Calculations on the (100) 180° domain wall in tetragonal PbTiO₃ (biaxially strained by +1% in the plane perpendicular to the polarization) with LDA on r²SCAN+rVV10 geometries (remark: not checked against measurements; may not be converged with the cell's length) yield a barrier for the whole wall to move one step of 82.7 mJ/m².
With LDA on r²SCAN+rVV10 geometries, we obtain for the (110) 180° domain wall in tetragonal BaTiO₃ (biaxially strained by -0.5% in the plane perpendicular to the polarization) (remark: not checked against measurements; the cell's two walls may interact; may not be converged with the cell's length) a barrier for the whole wall to move one step of 31.2 mJ/m².